First-principles data

We ran rev-vdW-DF2 on an ordered monolayer of the phosphonic acid C4H11O3P (R-PO(OH)2 → RPO3H* + ½ H2, R = butyl) on (110) face of bare molybdenum (3.58 molecules per nm², 1 per cell) and found that its number of gauche bonds in the tails is 0 per cell, its mean number of bonds to the surface is 3 per molecule and its mean bond length from the molecule's O to the surface's Mo is 2.24 Å.
We ran rev-vdW-DF2 on an ordered monolayer of the thiol C8H18S (R-SH → RS* + H*, R = octyl, H* on a surface anion) on pristine (111) face of Cu2O (4.84 molecules per nm², 3 per cell) (remark: a non-stoichiometric surface may be more stable; the molecules pull a cation off the surface, and may etch it) and found that its number of gauche bonds in the tails is 0 per cell, its mean number of bonds to the surface is 2 per molecule and its mean bond length from the molecule's S to the surface's Cu is 2.16 Å.
When an ordered monolayer of the phosphonic acid C18H39O3P (R-PO(OH)2 → RPO3H* + H*, R = octadecyl, H* on a surface anion) on clean (101) facet of anatase-phase TiO2 (2.58 molecules per nm², 1 per cell) is calculated with rev-vdW-DF2, the number of gauche bonds in the tails is 0 per cell, the mean number of bonds to the surface is 2 per molecule and the mean bond length from the molecule's O to the surface's Ti is 2.04 Å.
When an ordered monolayer of the carboxylic acid C13H26O2 (R-COOH → RCOO* + ½ H2, R = dodecyl) on bare Cu(100) (4.51 molecules per nm², 2 per cell) is calculated with rev-vdW-DF2, the number of gauche bonds in the tails is 0 per cell, the mean number of bonds to the surface is 2.5 per molecule and the mean bond length from the molecule's O to the surface's Cu is 2.03 Å.
When an ordered monolayer of the phosphonic acid C11H25O4P (R-PO(OH)2 → RPO3H* + H*, R = 11-hydroxyundecyl, H* on a surface anion) on bare m-HfO2(-111) surface (2.29 molecules per nm², 1 per cell) is calculated with rev-vdW-DF2 (remark: protons moved, so the layer isn't quite the equation's product), the number of gauche bonds in the tails is 0 per cell, the mean number of bonds to the surface is 3 per molecule and the mean bond length from the molecule's O to the surface's Hf is 2.17 Å.
When an ordered monolayer of the carboxylic acid C9H18O2 (R-COOH → RCOO* + H*, R = octyl, H* on a surface anion) on clean α-Al2O3(0001) surface (2.56 molecules per nm², 1 per cell) is calculated with rev-vdW-DF2, the number of gauche bonds in the tails is 0 per cell, the mean number of bonds to the surface is 2 per molecule and the mean bond length from the molecule's O to the surface's Al is 1.89 Å.
We ran rev-vdW-DF2 on an ordered monolayer of the thiol C11H24S (R-SH → RS* + ½ H2, R = undecyl) on bare Ru(0001) (3.97 molecules per nm², 1 per cell) and found that its number of gauche bonds in the tails is 0 per cell, its mean number of bonds to the surface is 3 per molecule and its mean bond length from the molecule's S to the surface's Ru is 2.33 Å.